DFT results

| formula | symmetry | system | method | strain energy [meV atom⁻¹] | ⟨σ_∥⟩ (tension positive) [GPa] |
|---|---|---|---|---|---|
| GaAlO3 | R3 | +1% biaxial strain in the (0001) plane | PET-OMat-S (machine-learned potential) | 2.721 | 4.412 |